WC gives the (112̄0) face of thallium arsenic selenide (Tl₃AsSe₃) (R3m) (9.8 Å film) an ionization potential (IP) of 4.58 eV.